First-principles data

Compound  Case  Functional  Remark  Change in ideal tensile strength (ITS) with respect to the undoped grain boundary [%]
Σ = 5 (310) symmetric tilt boundary about [001] in fcc copper decorated with substitutional silicon  one Si atom per 0.20 nm² of GB area, tension normal to the GB at 0 K, lateral lattice parameters fixed, 40-site bicrystal, minimum width 3.6 Å, GB spacing 12 Å  RPBE  not checked against measurements; too small to tell from the scatter between runs  2.7
Bi substituting for Au at the Σ7 (321)[-111] symmetric tilt grain boundary in fcc Au  one Bi atom per 0.32 nm² of boundary, pulled along its normal at 0 K with the lateral lattice held, 44-site bicrystal 5.1 Å across at its narrowest with boundaries 12 Å apart  RPBE  not checked against measurements; the boundary with Bi rearranged before its highest stress  -23.1